[rev-vdW-DF2] CuAgC8N6 in Cm, #8: volume = 15 Å³ per atom
[DFT (r2SCAN)] Heusler MnCo2Sb in Fm-3m: volume = 13 Å³ per atom
[SevenNet-0+D3(BJ) (machine-learned potential)] wolframite-type GaTaO4: volume = 11 Å³ per atom
[DFT (r2SCAN)] SrCaAl2O5 in Cm, #8: volume = 12 Å³ per atom
[DFT (r2SCAN)] PdCu2Sn2 in P-6m2, #187: volume = 18 Å³ per atom
[DFT (r2SCAN)] CaIrSn in P-62m: volume = 21 Å³ per atom
[DFT (r2SCAN)] Ni4Au2CuAg2 in C2/m, #12: volume = 14 Å³ per atom
[DFT-PBEsol] Zr2PdPtGe2 in Pmc2_1, #26: volume = 17 Å³ per atom
[hybrid DFT (HSE06)] Ag3Hg2In3Se8 in P-4, #81: volume = 29 Å³ per atom
[PET-OMat-S (machine-learned potential)] Ir5Co in Pm: volume = 14 Å³ per atom
[DFT (r2SCAN)] ordered HfCuSn0.5Si0.5As0.75P0.25 in Fmm2, #42: volume = 17 Å³ per atom
[DFT-PBEsol] Y2Sc2GeBiTe2 in P2/m, #10: volume = 26 Å³ per atom
[r2SCAN+D3(BJ)] V4CuAgGa2 in Pm, #6: volume = 14 Å³ per atom
[rev-vdW-DF2] ordered Al0.25Ga0.75Te0.25Se0.25S0.5 in Cm, #8: volume = 25 Å³ per atom
[PET-OMat-S (machine-learned potential)] Sc8BiSbSe6 in Cmmm, #65: volume = 22 Å³ per atom
[DFT (r2SCAN)] Cs2PdH6 in Fm-3m: volume = 20 Å³ per atom
[HSE06+D3] GaAlSe3 in Cmc21: volume = 23 Å³ per atom
[DFT-PBEsol] Pb2GeSe3 in C2/m, #12: volume = 26 Å³ per atom
[DFT-PBEsol] TiW6 in R-3, #148: volume = 16 Å³ per atom
[DFT (r2SCAN)] normal spinel Mg2SnO4: volume = 11 Å³ per atom
[r2SCAN+rVV10] ordered Cd0.75Zn0.25Te in Pmc2_1, #26: volume = 33 Å³ per atom
[hybrid DFT (HSE06)] ordered Hf0.25Zr0.75TiAs in Amm2, #38: volume = 17 Å³ per atom
[DFT-PBEsol] Cs2PoAt6 in Fm-3m, #225: volume = 48 Å³ per atom
[DFT (r2SCAN)] PtAu3 in R-3m, #166: volume = 17 Å³ per atom
[hybrid DFT (HSE06)] V3Cr2Al in P4/mmm, #123: volume = 13 Å³ per atom
[mBEEF] ordered K0.5Li0.5NbO3 in R3, #146 (remark: doubtful): volume = 13 Å³ per atom
[SCAN+rVV10] ordered Pd3Al0.5In0.5 in Fm-3m, #225: volume = 15 Å³ per atom
[N12] Mg2AgInSe4 in I-42m: volume = 27 Å³ per atom
[rVV10] Ag2CuAlSn in Fmm2, #42: volume = 19 Å³ per atom
[r2SCAN+D3(BJ)] ordered ZrSe1.5Te0.5 in Cc, #9: volume = 28 Å³ per atom
[r2SCAN+rVV10] In2ZrBr6 in R-3: volume = 32 Å³ per atom
[PET-OMat-S (machine-learned potential)] IrRhGa8Al2 in I422, #97: volume = 17 Å³ per atom